Computed values

Crystal & Symmetry & Method & Result \\
\hline
WFe14Si & Cmmm & r2SCAN meta-GGA & W atomic magnetic moment μ(W) -0.53 Bohr magnetons; Si atomic magnetic moment μ(Si) -0.10 Bohr magnetons \\
MnH2Cl4 & C2/m & r²SCAN+U+rVV10 & average spin moment per Mn atom including induced moments 5 Bohr magnetons \\
Tl3Sc2USe6 & C2/m & r²SCAN+rVV10 & electron effective mass along the b axis 0.82 m_e; electron effective mass at 2° from the a axis 0.95 m_e; electron effective mass m$_e$* at 2° from the (001) normal 11 m_e \\
orthorhombic AuBi$_2$Sr & Cmcm, orthorhombic & r²SCAN+rVV10 & average Sr Bader charge 1.44 e; average Au Bader charge -0.97 e; average Bi Bader charge -0.23 e \\